Simulation summary

Ag<sub>8</sub>Sn in I4/mmm was studied in DFT (PBEsol), where its lowest q = 0 optical phonon frequency ν<sub>opt</sub> (minus sign if imaginary) equals 81.26 cm-1.
Within PET-OMat-S (machine-learned potential), Co4PdNi in P-6m2 is found to have a lowest q = 0 optical phonon frequency ν<sub>opt</sub> (minus sign if imaginary) of 71.05 cm-1.
Within EAM (force field), Au3Cu7 in C2/m is found to have a lowest q = 0 optical phonon frequency ν<sub>opt</sub> (minus sign if imaginary) of 62.15 cm-1.
Within DFT (PBEsol), Fr2HCl in R-3m is found to have a lowest q = 0 optical phonon frequency ν<sub>opt</sub> (minus sign if imaginary) of 32.73 cm-1.